{"formula": "CuSbF4", "sg": "Cmmm", "case": "at 8 GPa", "xc": "PBEsol", "a-axis length [Å]": 6.687, "c-axis lattice parameter [Å]": 3.706, "volumetric mass density [g/cm^3]": 5.412, "mean NN distance [Å]": 2.030, "maximum first-shell Cu–neighbour separation r_max [Å]": 2.230, "dilatation ΔV/V [%]": -9.330}
{"formula": "ZrS2", "case": "nanosheet, -1.5% biaxial strain in its plane", "xc": "r²SCAN", "calculated direct band gap [eV]": 2.013}
{"formula": "Mo2S3Te", "sg": "P3m1", "case": "-1.5% biaxial strain in the (0001) plane", "xc": "r2SCAN+D3(BJ)", "hole effective mass (harmonic mean over directions) [mₑ]": 1.151, "total energy per atom referenced to zero strain [meV/atom]": 7.199, "avg. in-plane stress (+ = tension) [GPa]": -3.935}
{"formula": "TaGe2Sb", "sg": "R3m", "xc": "r2SCAN+rVV10", "density of states N(E) averaged over approximately EF ± 0.2 eV [states/eV per atom]": 0.522, "⟨vF⟩ [10⁵ m/s]": 3.740}
{"formula": "AlSbO4", "sg": "C2221", "case": "at 1.5 GPa", "xc": "PBE", "cell volume per atom [Å3/atom]": 16.4}
{"formula": "MgPbSe2", "sg": "P3m1", "xc": "PET-MAD-S 1.6 (machine-learned potential)", "lowest optical phonon frequency at Γ (imaginary shown as negative) [cm^-1]": -29.11}
{"formula": "InGaSe2", "case": "sheet, +4% biaxial strain in its plane", "xc": "HSE06", "calculated electronic band gap [eV]": 1.78}
{"formula": "WTaO4", "sg": "I-4m2", "case": "at 12 GPa", "xc": "PBEsol", "density of states N(E) averaged over approximately EF ± 0.2 eV [states/eV per atom]": 0.206}
{"formula": "SnGa8GeO16", "sg": "P-1", "case": "-2% biaxial strain in the (010) plane", "xc": "PBEsol", "total energy per atom referenced to zero strain [meV/atom]": 8.176, "avg. in-plane stress (+ = tension) [GPa]": -5.732}
{"formula": "AlGaO3", "sg": "R3c", "case": "-1% biaxial strain in the (0001) plane", "xc": "LDA", "remark": "doubtful", "total energy per atom referenced to zero strain [meV/atom]": 3.286}
{"formula": "GeSiO4", "sg": "C2", "case": "at 6 GPa", "xc": "MACE-MPA-0 (machine-learned potential)", "cell volume per atom [Å3/atom]": 13.6}
{"formula": "ZrTi3V2N6", "sg": "Pmm2", "case": "+1.6% biaxial strain in the (001) plane", "xc": "PBEsol", "cell volume per atom [Å3/atom]": 9.7}